Crystal	Functional	Areal excess volume [Å]
the asymmetric 40.5° grain boundary (5 -14 3)/(-5 -13 6) (Σ23) in fcc Ag	r2SCAN	0.35